Q: What does PBEsol ΔSCF on r2SCAN geometries give for a defect pair of Si-site vanadium and interstitial C in 4H-SiC (4H polytype, charge +3, on the Si site with 4 C at 1.88 to 1.89 Å, atom: V with 5 C at 1.85 to 2.10 Å and 3 Si at 2.45 to 2.55 Å, part of the defect) (remark: such values missed their lab check, which had only other elements; less sure, as charge may have moved towards the hole)?
A: The V 2p core-level binding-energy shift relative to vanadium (V) on the Si site at charge +1 is 0.02 eV.